Simulation summary

Crystal; Space group; Case; Method; Ni solution enthalpy [eV]; Heat of solution of nickel at its solubility limit [eV]; V(cell with one Ni solute) − V(pristine cell) [Å³]
Zr2TaC2; #15; single nickel impurity atom; r2SCAN; 1.88; 2.57; 8.4
Mn3Ge5; P-4n2; dilute Ni solute; r2SCAN; -0.33; 0.36; -3.3
FeCo7; #225; single nickel impurity atom; r2SCAN; -0.22; -0.13; -1.1
Sc2Co3Ge5; Cmc21; dilute Ni solute; r2SCAN; -0.91; -0.23; 0.4
Hf2CoSi2; #12; single nickel impurity atom; r2SCAN; -0.96; 0.10; 0.1
FeGe2; #140; single nickel impurity atom; r2SCAN; -0.10; 0.43; -0.3
V2FeB2; P4/mbm; dilute Ni solute; r2SCAN; 0.18; 0.64; -0.6